{"compound": "the reaction H2* + Cl* → HCl* + H* on Al/Ni-terminated NiAl(110)", "method": "optB88-vdW//rev-vdW-DF2", "remark": "the same calculation in rev-vdW-DF2 missed its lab check; DFT didn't follow the whole path", "barrier height from the separately adsorbed reactants [eV]": 0.93}
{"compound": "cubic niobium (Nb)", "space_group": "Im-3m, No. 229", "system": "fully relaxed (001)[100] shear deformation", "method": "r2SCAN meta-GGA", "remark": "the structure may change to another form before the highest stress", "bond length d of the most stretched Nb–Nb pair at a shear strain of 17.5% [Å]": 3.043, "bond length d of the most stretched Nb–Nb pair at a shear strain of 21% [Å]": 3.083, "bond length d of the most stretched Nb–Nb pair at a shear strain of 24.5% [Å]": 3.123, "bond length d of the most stretched Nb–Nb pair at a shear strain of 28% [Å]": 3.164, "bond length d of the most stretched Nb–Nb pair at a shear strain of 29.8% [Å]": 3.185}
{"compound": "Al(C2H5)F* dissociation into AlF* and C2H5* on the Al/Ir-terminated IrAl(110) surface", "method": "RPBE//rev-vdW-DF2", "barrier height from the adsorbed reactant to the transition state [eV]": 0.97}
{"compound": "Al single atom on freestanding 1H-MoS2 (monolayer) with a 21.8° tilt grain boundary of 5-7 dislocation cores and S-S bonds", "system": "activated state for permeation through the membrane", "method": "r2SCAN+rVV10", "remark": "the highest hop lies on one face, not in the crossing", "absolute out-of-plane displacement from the sheet mid-plane [Å]": 3.48, "QTAIM charge of Al [e]": 0.96, "shortest Al-S distance [Å]": 2.50, "distortion energy of the sheet [eV]": 0.14}
{"compound": "one Ru adatom on free-standing graphene with an isolated C vacancy at a biaxial tensile strain of 2%", "system": "activated state for permeation through the membrane", "method": "r2SCAN+rVV10", "remark": "the spin state depends on the k-mesh", "atomic moment of ruthenium by Hirshfeld analysis [μ_B]": 0.88, "total magnetization [μ_B]": 1}
{"compound": "amorphous Ga2O3", "system": "O atom (of a hydroxyl; neighbours Ga at 1.87 Å (which has 4 O), Ga at 1.89 Å (4 O); H at 0.975 Å; 0.98 Å from the defect) at an O vacancy holding two H (charge +2; as one H on metal and a hydroxyl; the missing O was bonded to 3 Ga; nearest metals Ga at 1.8 Å, Ga at 1.9 Å, Ga at 2.4 Å, Ga at 3.1 Å and Ga at 3.5 Å)", "method": "r2SCAN meta-GGA", "remark": "not checked against measurements; a learned potential made the glass; without the cell's charged background, about 0.2 eV higher per unit of positive charge; with the core hole its sign may differ", "O 1s XPS binding energy shift (initial-state approximation) referenced to the mean of all O sites in the defect-free film [eV]": 0.49, "defect-induced initial-state shift in the O 1s binding energy of the same atom [eV]": 0.66}
{"compound": "Laves phase Cu3Mg2Si", "system": "r²SCAN geometry", "method": "r2SCAN + Boltzmann transport with a constant mean free path", "remark": "not checked against measurements", "three-axis average of the transverse orbital MR at a field-mean free path product of 100 T nm [%]": 2.0, "three-axis average of the transverse orbital MR at a field-mean free path product of 1000 T nm [%]": 48, "orbital LMR at B × MFP = 100 T nm (mean of three axes) [%]": 0.74, "orbital LMR at B × MFP = 1000 T nm (mean of three axes) [%]": 19}
{"compound": "beta-MoSi2", "space_group": "P6222", "system": "Se on Si's site", "method": "r2SCAN with HSE06 band edges", "remark": "a charge may not be stable; this method missed its lab check", "most positive thermodynamically stable charge state [e]": 2}
{"compound": "perovskite SrTiO3 with 1 La for Sr and 1 Al for Ti in 4 formula units", "system": "lowest arrangement found, (111) film at -2% biaxial strain, space group P1, pseudocubic axes a ≤ b ≤ c", "method": "DFT-LDA", "remark": "not checked against measurements; for one orientation of the dopants; omits the quantum motion that keeps real SrTiO3 non-polar; includes local shifts around the defects", "average polar shift of Ti in the a direction [Å]": 0.005, "average polar displacement of Ti along b [Å]": 0.004, "mean Ti polar displacement along the c axis [Å]": 0.005}
{"compound": "Mo(110)-(2×1) with 0.5 ML of O in threefold hollow sites", "system": "surface Mo atom (bonded to O and 10 Mo, and to Cl of the adsorbate; 1.1 Å below the adsorbate-free surface's top heavy atom; one of 5 alike) beside reacted MoCl5 (split into Cl4Mo (on Mo and O) and Cl (on Mo)), at a coverage of 0.89/nm²", "method": "r2SCAN ΔSCF on r2SCAN+rVV10 geometries", "remark": "its lab check passed, but had no case like this; other products may be lower", "binding energy E_b of the molybdenum 3d5/2 level with respect to the Fermi energy after calibration to one experimental line [eV]": 228.12, "XPS chemical shift of Mo 3d5/2 from the substrate component [eV]": 0.22, "Mo 3d5/2 initial-state shift vs. the substrate line [eV]": 0.36, "Mo 3d5/2 final-state shift vs. the substrate line [eV]": -0.14}
{"compound": "amorphous oxide with a metal composition of In:Ga:Zn = 1:2:1", "system": "O atom (bonded to 2 Ga and 2 Zn at 1.81 to 2.33 Å), non-defective cell, melt-quench realization 1", "method": "r2SCAN with semicore states", "remark": "such values missed their lab check; a learned potential made the glass", "C_Q (e²qQ/h) of ¹⁷O [MHz]": 2.86}
{"compound": "InN", "space_group": "P63mc", "system": "extrinsic stacking fault on (0001)", "method": "HSE06 on r2SCAN geometries", "electron potential energy discontinuity at the fault, positive if higher on the cation-face side [eV]": -0.342}